First-principles data

Si36O75H6 model of amorphous SiO2 with a 1:6 OH-to-Si ratio, one CO2 molecule, lowest-energy site in one cell, centered 2.92 Å from the nearest atom of the pristine glass, shortest contact O–H 2.23 Å by r2SCAN+rVV10 (remark: not checked against measurements; the glass is a bond-switching model) → solution energy (from the free gas, negative if bound) -0.60 eV, zero-point correction to the solution energy 0.02 eV
GaF3 in amorphous form, reaction Ga(CH3)* + 2 F* → Ga vacancy + GaF2(CH3)(g) at a top Ga atom (originally bonded to 5 F), lateral cell area of 1.39 nm² by HSE06-D3(BJ)//r2SCAN+rVV10 (remark: not checked against measurements; one site of one small amorphous model) → desorption energy of the etch product 2.95 eV
one added water molecule (whole or as two hydroxyls) in amorphous In-Ga oxide (In:Ga = 2:1), at a site beside a void where it rests at charge 0 as two hydroxyls, with O bonded to In at 2.16 Å, In at 2.20 Å, In at 2.46 Å, and O bonded to Ga at 2.07 Å, Ga at 2.09 Å, In at 2.38 Å, Fermi level at the conduction band minimum, against water vapour by DD-PBE0 (remark: a learned potential made the glass; not checked against measurements, and a related check on crystals missed; without dispersion; one site in one model) → formation energy (charge 0) -1.32 eV
the reactant complex of the gas-phase oxidative addition Mo(CH2CHCH2)Cp(CO) + CH3CH2I → Mo(CH2CHCH2)(C2H5)CpI(CO), singlet by ωB97X-D3(BJ) → entropy at 298 K and 1 bar relative to the separated reactants -183.9 J/(mol K), total Hirshfeld charge on the first reactant's atoms -0.20 e
HfZrO4 (space group P-1), Au on Hf's site, an ordered alloy by DFT-HSE06 → distance from the Au atom to its nearest neighbour, O (charge +1) 1.95 Å, displacement of the Au atom from the lattice site (charge +1) 0.29 Å, distance from the Au atom to its nearest neighbour, O (charge -1) 1.94 Å, displacement of the Au atom from the lattice site (charge -1) 0.80 Å, distance from the Au atom to its nearest neighbour, O (charge -2) 2.05 Å, displacement of the Au atom from the lattice site (charge -2) 0.69 Å
3C-SiC (space group F-43m), substitutional Sn on the Si site (SnSi), neutral, defect concentration 1 × 10²⁰ cm⁻³ by PBEsol (partly with r2SCAN force constants) + T-matrix and Boltzmann transport (remark: the same calculation in r2SCAN missed its lab check; may not be converged in the phonon mesh; from a small supercell, whose images affect the defect strongly) → lattice thermal conductivity at 300 K (with only the defect's mass change) 194 W/(m K), lattice thermal conductivity at 300 K (with only the defect's force-constant change) 377 W/(m K)
the gas-phase reaction Fe(CO)4(OH2) → Fe(CO)4 + H2O by PBE0-D3(BJ) (remark: this method missed its lab check; a ground state's spin is unsure) → bond dissociation enthalpy at 298 K 31.3 kJ/mol, reaction entropy at 298 K and 1 bar 154 J/(mol K)
one Ti atom on free-standing pristine monolayer 1H-MoS2, at 2% biaxial tension by RPBE on r2SCAN+rVV10 geometries (remark: not checked against measurements; assumes that the spin changes freely) → barrier to pass through the sheet from where it lands 1.16 eV
amorphous InGaZnO4 generated with a cooling rate of 3 K/ps, O atom (bonded to 1 Ga and 2 Zn; 3.33 Å from the defect) at an O vacancy holding one H (charge +1; as H on metal; the missing O was bonded to 2 In and 1 Ga; nearest metals Ga at 1.8 Å, In at 2.0 Å, In at 2.4 Å, Zn at 3.2 Å and Zn at 3.3 Å) by DFT-r2SCAN (remark: such values missed their lab check; a learned potential made the glass) → quadrupole coupling C_Q of ¹⁷O 3.65 MHz, field-gradient asymmetry η 0.07
the aqueous cleavage of the Si-N bond of SiH(NH2)2-NHSiH3 (a cluster model of hydrogen-rich nitride or polysilazane) by water, 3 further explicit waters, in pure water, associative path by ωB97M-V/C-PCM//B3LYP-D4 (remark: this method missed its lab check; in ωB97M-V/SMD it lies below a neighboring minimum, so is no barrier from that side) → Gibbs energy of the third transition state relative to the separated reactants (H transfer, 25 °C) 27.4 kJ/mol
the reaction Ru(Me-amd)2(CO)2(g) + Si2H6(g) → Ru(s) + 2 SiH3N(C(CH3)(NCH3))(CH3)(g) + 2 CO(g), Me-amd: N,N'-dimethylacetamidinate by r2SCAN+rVV10//rev-vdW-DF2 (remark: this method missed its lab check, putting depositions too far uphill) → electronic reaction energy 0.84 eV, reaction free energy with each gas at 1 bar (200 °C) -0.62 eV, reaction free energy with each gas at 1 bar (300 °C) -0.91 eV, reaction free energy with each gas at 1 bar (400 °C) -1.19 eV
Ge(110) surface with each topmost Ge atom bonded to one H atom, etch step (*Ge)(*GeH)GeF2 + HF(g) + H2O(g) → (*Ge)GeF3 + *GeH2 + H2O(g) (HF breaking the Ge-Ge chain bond, with H2O as the proton's relay; once the site has reacted with 1 HF), periodic slab with a lateral area of 1.36 nm² by r2SCAN+rVV10 (remark: not checked against measurements) → co-adsorption energy of both molecules before reaction (negative if bound) -0.98 eV, reaction energy (from the separated reactants to the separated products) 0.01 eV, reaction energy (from the separated reactants to the adsorbed products, before desorption) -0.26 eV, desorption energy of the gaseous product 0.27 eV
gas-phase reaction W(NEt2)6 → WH(NEt2)5 + EtN=CHMe by ωB97M(2)//PBE0-D3(BJ) (remark: not checked against measurements) → reaction enthalpy at 298 K 102.5 kJ/mol
non-resonant production of the N⁺/I⁻ ion pair by electron impact on gaseous NI by B2GP-PLYP-D3(BJ)//ωB97X-D3(BJ) (remark: not checked against measurements) → thermochemical threshold energy at 0 K 13.10 eV
tetragonal P42/nmc phase of HfO2 with 3.12% of the O sublattice left vacant without charge compensation, in-plane lattice fixed to that of the (001)-oriented polar phase under -2% biaxial strain, own lowest-energy orientation, Hf32O62 supercell by DFT (LDA) (remark: not checked against measurements) → mean optical permittivity 5.68
a shorted capacitor of wurtzite AlN (0001) between Pt(111) electrodes, 10 cation planes thick, fcc Pt strained to fit the film, abrupt single-domain model by LDA on r2SCAN+rVV10 geometries (remark: the same calculation in r2SCAN+rVV10 missed its lab check; an electrode reconstructed; includes any change in the interface's bonding) → change in the electron barrier on polarization switching (pointing away from the electrode minus toward it) 0.01 eV